| compound | symmetry | case | method | remark | result | experiment |
|---|---|---|---|---|---|---|
| Al₂AuLi | F4̄3m | - | DFT (r2SCAN) | - | formation energy from the elements -0.29 eV atom⁻¹ | - |
| rhodium orthovanadate (RhVO₄) | Cc | - | Meep, on r2SCAN+U with the gap of HSE06 | - | WGP ER (λ = 365 nm) 25.6 dB; wire-grid polarizer transmittance at 365 nm 66 % | - |
| wurtzite beryllium monosulfide | - | temperature: 300, grain: 20 | Boltzmann equation in the hybrid HSE06 | - | average κL at 300 K (HSE06, BTE) 133.82 W/(m K); lattice thermal conductivity along the least conductive direction at 300 K (BTE, HSE06) 128.73 W/(m K); HSE06 Boltzmann-transport lattice thermal conductivity anisotropy (highest/lowest direction) at 300 K 1.06; mean relative phonon linewidth at 300 K (BTE, HSE06) 0.32 %; κC/(κP + κC) at 300 K (phonon BTE, HSE06) 0.03 %; HSE06 mean lattice thermal conductivity κ_lat at 300 K including boundary scattering in 20 nm grains 19.2 W/(m K) | - |
| Ag₃Au₃P₁₂Sn₁₀ | R3m | temperature: 300 | r2SCAN+rVV10 | - | r2SCAN Boltzmann-transport lattice thermal conductivity κl along the best-conducting direction at 300 K 0.49 W/(m K); average LTC at 300 K excluding isotope scattering, from r2SCAN Boltzmann transport calculations 0.44 W/(m K); τ_4ph⁻¹/τ_tot⁻¹ for heat-carrying modes (r2SCAN-BTE, T = 300 K) 33.7 %; phonon mean free path at which the normalized cumulative κL reaches 0.5 (BTE with r2SCAN, T = 300 K) 1.9 nm; κL along a at 300 K (BTE, r2SCAN) 0.42 W/(m K); lattice thermal conductivity along the b axis at 300 K (BTE, r2SCAN) 0.42 W/(m K) | - |
| dilithium telluride (Li₂Te) | P4/nmm | - | hybrid DFT (HSE06) | - | theoretical Eg^dir 3.09 eV; theoretical band gap including spin-orbit coupling 2.46 eV; mass density 3.69 g/cm3; decomposition energy (negative if stable) 59 meV per atom | Li2Te (fluorite, Fm-3m): density 3.39 g/cm³ (X-ray) |
| NaBa4Al2B8O18Cl3 | P42nm | - | DFT (r2SCAN) | without LO-TO splitting | top zone-centre optical mode 1455 cm⁻¹ | - |
| Ti4C3O | R-3m | - | DFT (r2SCAN) | - | mass density 5.00 g/cm3; decomposition energy (negative if stable) 31 meV per atom; cohesive energy of the solid 7.02 eV atom⁻¹; electronic density of states at the Fermi level N(EF) 0.34 per eV per atom | - |
| AsMgPSn | I2₁2₁2₁ | - | DFT (r2SCAN) | - | compression modulus 58 GPa | - |
| Cd₂CuS₂Sb₂Se₄Tl | I4̄2m | - | hybrid DFT (HSE06) | - | theoretical Eg^dir 1.97 eV | - |
| Hf₇LuOs₈ | Pm3̄m | spin-orbit: if heavy | the Boltzmann equation for a metal (on r2SCAN's electron-phonon coupling, with PBEsol's spin-orbit correction) | - | phonon-limited electrical resistivity at 300 K (r2SCAN, including any spin-orbit correction) 3.48 μΩ-cm; minimum over directions of the phonon-limited resistivity ρ at 300 K (r2SCAN, with SOC correction if any) 3.48 μΩ-cm; resistivity anisotropy ρ_max/ρ_min (r2SCAN, with any spin-orbit correction) 1.00; conduction-electron mean free path at 300 K calculated with r2SCAN plus any correction for spin-orbit interaction 77.0 nm; electron mean free time in the Drude model at 300 K 82.2 fs; r2SCAN square-wire resistivity ρ (w = 8 nm, T = 300 K, any SOC correction included) 32.5 μΩ-cm | - |
| FeO₈SbTi₂ | C2/m | - | r2SCAN+U | - | lowest Γ-point optical vibrational wavenumber -84 cm⁻¹ | - |
| Ir₂Ni₂Pt | C2/m | wavelength: 633, thickness: 10 | DFT (r2SCAN) | - | CIE 1976 colour parameter b* 3; CIELAB chroma 3; solar absorptance of a flat surface 23 %; visible light transmission (VLT) at 10 nm film thickness 11 %; hyperbolic bandwidth 0.00 eV; polarization contrast in reflectance at 633 nm 2 points | - |
| HfMoNb₄Ti₂ | R3̄m | - | DFT (r2SCAN) | - | magnetic moment 0.00 μB/atom | - |
| ZnH2 | P42/mnm | (310) surface | DFT (r2SCAN) | perhaps lowered by a distortion | surface energy γ 0.33 J/m^2 | - |
| CsRuTa₂Te₃ | P2₁/m | - | DFT (r2SCAN) | - | transport spin polarization (negative if minority spins dominate) 0.00 %; ωp,min over all directions 0.13 eV; maximum ωp along any direction with the r2SCAN meta-GGA 2.48 eV; electron mean free path–resistivity product λρ_0 85.5 10⁻¹⁶ Ω m²; resistivity–mean free path product along the most favorable axis 28.9 10⁻¹⁶ Ω m²; vF (rms) 3.33 10⁵ m/s | - |
| Al₃Ca₂Hf₁₈N₂₃ | R3m | - | DFT (r2SCAN) | - | volume per atom 11.7 A^3/atom | - |
| In₂MoS₂ | P6₃/mmc | - | DFT (r2SCAN) | - | transport spin polarization (negative if minority spins dominate) 0.00 %; ωp,min over all directions 2.35 eV; intraband plasma frequency maximised over crystal directions 7.83 eV; electron mean free path–resistivity product λρ_0 14.9 10⁻¹⁶ Ω m²; resistivity–mean free path product along the most favorable axis 10.8 10⁻¹⁶ Ω m²; ρλ along the worst axis 63.9 10⁻¹⁶ Ω m² | - |
| Se8S | C2 | - | hybrid DFT (HSE06) | - | theoretical energy band gap 2.02 eV | - |
| Os₃RuTi₄ | P4/mmm | - | DFT (r2SCAN) | - | shear modulus 139 GPa; tensile modulus 353 GPa | - |
| CsInSb₄ | C2 | - | r2SCAN+rVV10 | - | formation energy from the elements -0.29 eV atom⁻¹ | - |
| BeS₄Zn₃ | P6₃mc | temperature: 300 | DFT (r2SCAN) | - | r2SCAN Boltzmann-transport lattice thermal conductivity κl along the best-conducting direction at 300 K 19.37 W/(m K); average LTC at 300 K excluding isotope scattering, from r2SCAN Boltzmann transport calculations 19.04 W/(m K); τ_4ph⁻¹/τ_tot⁻¹ for heat-carrying modes (r2SCAN-BTE, T = 300 K) 8.6 %; phonon mean free path at which the normalized cumulative κL reaches 0.5 (BTE with r2SCAN, T = 300 K) 242.4 nm; κL along a at 300 K (BTE, r2SCAN) 17.24 W/(m K); lattice thermal conductivity along the b axis at 300 K (BTE, r2SCAN) 17.24 W/(m K) | - |
| K3Na3MgMn12Ga4As12Te4 | P-3m1 | - | DFT (r2SCAN) | - | magnetic moment 0.00 μB/atom | - |
| VRuB2 | Pmc21 | - | DFT (r2SCAN) | - | mass density 7.72 g/cm3; decomposition energy (negative if stable) 112 meV per atom; cohesive energy of the solid 6.36 eV atom⁻¹; electronic density of states at the Fermi level N(EF) 0.67 per eV per atom | - |
| InMnO₆Rb₆ | P1̄ | - | Boltzmann equation in r2SCAN+U | - | off-diagonal share of the phonon thermal conductivity at 300 K in an r2SCAN+U BTE calculation 41.56 %; mean fractional linewidth ⟨Γ/ω⟩ at T = 300 K from the r2SCAN+U phonon Boltzmann equation 6.21 % | - |